orthorhombic NbWMo (space group Fmm2, No. 42), ε_biax = +3.6% in the (001) plane
functional: DFT (PBEsol)
longest Nb–X distance (X = first-shell neighbor): 2.858 Å
out-of-plane strain normal to (001): -3.269 %